DFT results

* aqueous [Ga(C2H4NO2)(OH)(H2O)3]⁺, octahedral, singlet, ligand bound by 1 amine N and 1 carboxyl O; ligand, in any protonation state: glycinate: ωB97M-V/SMD//B3LYP-D4 with no outer waters Wiberg bond index (WBI) for Ga–O(carboxyl) 0.45, Wiberg bond index (WBI) for Ga–N(amine) 0.41, Ga–OH Wiberg bond index 0.67, lowest Ga–OH2 Wiberg bond index 0.32, maximum Ga–OH₂ Wiberg bond index 0.34
* N in place of one Si atom 4.6 Å below the Si/Ti-terminated C54-TiSi2(131) surface, axes a < b < c, N relaxes off the site: RPBE on rescaled rev-vdW-DF2 geometries (remark: the same calculation in rev-vdW-DF2 missed its lab check on pure metals) substitution energy E_sub with NH3 gas minus 3/2 H2 as the N reservoir and solid Si as the Si reservoir 2.98 eV
* H⁻ + TiHF2⁺ ion-pair channel of gas-phase TiH2F2 under electron impact: PBE0-D3(BJ)//ωB97X-D3(BJ) (remark: not checked against measurements) 0 K thermochemical limit for the reaction 10.68 eV
* formation of [MoO2(C6H5O7)(OH)]²⁻ from [MoO4]²⁻ and C6H8O7 in aqueous solution with release of H2O, ligand, in any protonation state: citrate: PBE0-D3(BJ)/SMD//B3LYP-D4 with no outer waters (remark: not checked against measurements, and ωB97M-V/SMD's mean absolute error on binding constants is 8.1 log units) logarithmic equilibrium constant log K at 25 °C 14.2
* a-InGaZnO (In:Ga:Zn = 1:1:4), O atom (bonded to 3 In and 1 Zn; 2.76 Å from the defect) at an O vacancy holding one H (charge +1; as H on metal; the missing O was bonded to 1 In and 3 Zn; nearest metals Zn at 1.7 Å, Zn at 1.9 Å, In at 2.2 Å, Zn at 2.5 Å and Ga at 3.6 Å): LAK on r2SCAN geometries (remark: such values missed their lab check; a learned potential made the glass) ¹⁷O QCC (C_Q) -2.60 MHz
* adsorbed Ta(HBr)(NH2)Br2 on ε-TaN(10-11) (N termination): optB88-vdW//rev-vdW-DF2 (remark: the same calculation in rev-vdW-DF2 missed its lab check; some starts fell apart, so it may be short-lived) formation energy referenced to solid Ta and gas-phase HBr, NH3 and H2 -5.97 eV
* Zn-decorated (10-11)[1-210] symmetric tilt grain boundary in hcp Ru, dopant on Ru site, 1.52 dopant atoms/nm²: r2SCAN + Landauer transport (remark: this method missed its lab check on pure metals' clean boundaries; may not be converged) added area-specific resistance vs. the undoped boundary 0.178 fΩ m², resistance–area product (RA) 0.462 fΩ m², 1 − T̄ (T̄ = mean electron transmission probability) 42.9 %, conductance per area from the Landauer formula 0.9280 ×10¹⁵ S/m²
* MoH2Cp2 adsorbed on Mo(110) precovered with 1.7 (Cp) per nm², cell cross-section 1.75 nm^2: rev-vdW-DF2 net Bader charge of the adsorbate -1.64 e, change in work function due to adsorption -0.32 eV, largest harmonic frequency of the adsorbed species 3151 cm-1
* wurtzite CoO(0001) with 5.7 bridging OH per nm² (a model of cobalt's native oxide), reaction O-H* + Ru(tmm)(CO)3 → O-Ru(CO)3(tmm·H)* (Ru(tmm)(CO)3 = tricarbonyl(trimethylenemethane)ruthenium) at a full inhibitor layer of acetylacetone (enol) (bound by Hacac + OH* → C5H7O2* + H2O; 2.8 per nm²), 1.40 nm² cell: r2SCAN+rVV10 (remark: not checked against measurements; from a constrained structure, not a true saddle; other bonds change too) apparent activation energy relative to the separated reactants 1.75 eV, reaction barrier from the adsorbed state 2.35 eV, inhibitor-induced shift in transition-state energy (inhibited minus uninhibited surface, each at its best site) 1.55 eV
* bare (111)-oriented rhodium surface, S atom (bonded to 2 H, and to 2 Rh of the surface) of intact adsorbed H2S, at a coverage of 1.01/nm²: PBEsol ΔSCF on r2SCAN+rVV10 geometries (remark: at best metastable, as a reacted form is lower) S 2p3/2 binding energy (referenced to the Fermi level, calibrated to one measured line) 164.13 eV
* gaseous ZnMe(iBu)⁺, doublet, cation of: isobutyl(methyl)zinc: ωB97X-D3(BJ) shortest centre–ligand Zn–C bond distance 1.956 Å, longest centre–ligand distance r_max(Zn–C) 2.142 Å, C–Zn–C interatomic angle 178 °
* Cu(acac)2 adsorbed on Al-terminated θ-CuAl2(001) precovered with 1.6 acac per nm², 1.83 nm² cell, acac: acetylacetonate: optB88-vdW//rev-vdW-DF2 (remark: the same calculation in rev-vdW-DF2 missed its lab check on clean surfaces; the surface itself rearranges; the layer rearranges into a higher form than its reference, and a lower one may exist; it may split as it lands) surface binding energy of the adsorbate, Eb (negative if bound) -4.52 eV
* reduced-density amorphous InGaZnO4 (ρ = 4.75 g cm⁻³), Zn atom (bonded to 4 O at 1.89 to 2.05 Å) (the higher in coupling of 2 such), sample 5, generated by quenching, no defect introduced: r2SCAN with semicore states (remark: such values missed their lab check; a learned potential made the glass) ⁶⁷Zn C_Q 24.5 MHz
* gas-phase dissociative electron attachment e⁻ + AlHMe → AlH⁻ + CH3: ωB97M-V//ωB97X-D3(BJ) (remark: not checked against measurements) 0 K thermochemical limit for the reaction 1.79 eV
* otherwise H-covered Si(110), reaction PH2C(CH3)3(g) → PH2* + C(CH3)3* (dissociative adsorption) at two bonded surface atoms (bare Si and bare Si), 1.25 nm² cell: r2SCAN+rVV10 (remark: not checked against measurements) E(product) − E(separated reactants) -2.04 eV
* polar orthorhombic (Pca21) HfO2 with Mn on 9.38% of the cation sites and compensating vacancies on 4.69% of the O sites, zero stress, single Hf29Mn3O61 SQS, homogeneous polarization switching via the tetragonal phase: r2SCAN+rVV10 (remark: not checked against measurements; the polar phase is strongly distorted; the tetragonal structure is distorted; the reversed state isn't stable) kinetic barrier to reach the tetragonal polymorph 11.6 meV per formula unit